cubic Ba₂WInO₆ (Fm-3m), Hᵢ⁰, 30-atom simulation cell, with respect to the elemental phases / r²SCAN+D3(BJ)-ATM (remark: doubtful: it includes the strain energy of another functional's geometry) / defect formation enthalpy ΔHf 1.97 eV